revPBE run on Hf₃Zr₂N₅ (hafnium zirconium nitride) [No. 166], scandium-on-zirconium substitution (Sc(Zr)), x_Sc = 25% finished: density of states within about 0.4 eV of the Fermi level = 0.290 states/eV per atom
PET-OMat-S (machine-learned potential) run on CdHg2Zn2Te5 [Cm] finished: formation energy = -0.34 eV/atom